First-principles data

Within PET-OMAD-S (machine-learned potential), Zr<sub>2</sub>SnPt<sub>3</sub>Se<sub>6</sub>Te<sub>6</sub> (space group Cm) (remark: doubtful: it includes the strain energy of another functional's geometry) is found to have an energy relative to the composition-weighted average of ZrPt<sub>2</sub>Se<sub>3</sub>Te<sub>3</sub> and ZrSn<sub>2</sub>Se<sub>3</sub>Te<sub>3</sub> in their P3m1 forms of -14.50 meV atom⁻¹.